Task: estimate the r2SCAN result for BaIr2Sb2 (P21/m).
Answer: mean Bader basin volume (Ba) 24.1 Å³, mean Bader basin volume (Ir) 24.3 Å³ and mean Bader basin volume (Sb) 21.8 Å³

Q: What does r²SCAN+rVV10 give for Tl3Mn2ZrSe6 (C2/m)?
A: The net magnetic moment is 0.76 μB per atom.

Task: estimate the r2SCAN result for V5Cr5Ge6 (Cm).
Answer: electrons per atom (filled shells, V 3d) 4.0, band centre from the Fermi level (filled shells, V 3d) -1.84 eV, electrons per atom (filled shells, Cr 3d) 5.1, band centre from the Fermi level (filled shells, Cr 3d) -2.32 eV, electrons per atom (filled shells, Ge 4s) 1.3 and band centre from the Fermi level (filled shells, Ge 4s) -9.68 eV

Task: estimate the r2SCAN result for Hf4C2Se (R-3m).
Answer: hydrostatic bulk modulus 160 GPa

Task: estimate the r²SCAN+U result for V2O(BO3) (P21/c) (remark: metallic, and in good metals electrons carry most of the heat).
Answer: bulk over shear modulus 2.62, longitudinal sound speed 7.76 km/s, transverse sound speed 3.90 km/s, mean sound speed 4.38 km/s, Debye temperature 610 K and minimum lattice thermal conductivity 1.9 W/(m K)

Q: What does r2SCAN give for Sr4PbCeO8 (P2/m)?
A: The r2SCAN gap without the coupling is 2.13 eV.

Task: estimate the r²SCAN+rVV10 result for Ba2ZnBiAs (Cmc21).
Answer: formation energy -0.99 eV per atom

Q: What does r2SCAN give for K2Li2HfS4 (C2/m)?
A: The formation energy is -1.66 eV per atom.